LuScIn (P63/mmc) / r2SCAN / PDOS(EF) of lutetium 5d orbitals per eV per atom of Lu: 1.10 / PDOS(EF) of lutetium 4f orbitals per eV per atom of Lu: 0.003 / PDOS(EF) of scandium 3d orbitals per eV per atom of Sc: 1.27 / PDOS(EF) of indium 5s orbitals per eV per atom of In: 0.008 / PDOS(EF) of indium 5p orbitals per eV per atom of In: 0.19
SnIn₁₂Mg₃ (P4/mmm) / r2SCAN / PDOS(EF) of indium 5s orbitals per eV per atom of In: 0.13 / PDOS(EF) of indium 5p orbitals per eV per atom of In: 0.30 / PDOS(EF) of tin 5s orbitals per eV per atom of Sn: 0.094 / PDOS(EF) of tin 5p orbitals per eV per atom of Sn: 0.40